First-principles data

With r2SCAN+D3(BJ), we obtain for PdTe2Br6 in P-1 (at 2 GPa) a hole conductivity effective mass (directional harmonic mean) of 0.878 m_e.

With AK13, we obtain for tetragonal ordered PbZnSe0.5Te1.5 in #115 a hole conductivity effective mass (directional harmonic mean) of 0.705 m_e and a median optical transition energy of 4.204 eV.

Calculations on tetragonal Y3Sc2Ga2N7 in #139 with r2SCAN yield a hole conductivity effective mass (directional harmonic mean) of 0.361 m_e.

Calculations on monoclinic C8H7NSe2 in #4 with HISS (remark: doubtful) yield a hole conductivity effective mass (directional harmonic mean) of 2.272 m_e.

Calculations on monoclinic Cu2SiS3 in Cc with r2SCAN+D3(BJ)-ATM yield a hole conductivity effective mass (directional harmonic mean) of 0.712 m_e.

Calculations on trigonal CsMnBiCl6 in #149 with LDA (remark: doubtful) yield a hole conductivity effective mass (directional harmonic mean) of 3.641 m_e.

With rVV10, we obtain for C4H8N3O4P in P1 (at 4.5 GPa) (remark: doubtful) a hole conductivity effective mass (directional harmonic mean) of 3.523 m_e.

With PBEsol, we obtain for Li2MgGeTe4 in I-4 a hole conductivity effective mass (directional harmonic mean) of 0.373 m_e, a Voigt–Reuss–Hill shear modulus of 8.74 GPa, a modulus of elasticity (Hill average) of 23.63 GPa, an elastic stiffness coefficient c11 of 34.21 GPa and an elastic stiffness coefficient c12 of 20.64 GPa.

Calculations on tetragonal Ca2CoO3Br in #129 with r2SCAN yield a hole conductivity effective mass (directional harmonic mean) of 4.916 m_e.

With PBEsol, we obtain for rhombohedral TiHf2S3Se3 in #146 (remark: doubtful: the gap is so narrow that the bands may be inverted) a hole conductivity effective mass (directional harmonic mean) of 0.227 m_e.

Calculations on rhombohedral Na3LaCl6 in #146 with PBEsol (remark: doubtful) yield a hole conductivity effective mass (directional harmonic mean) of 4.706 m_e.

With r2SCAN+D4, we obtain for triclinic C20H16Br2 in #2 a hole conductivity effective mass (directional harmonic mean) of 4.944 m_e.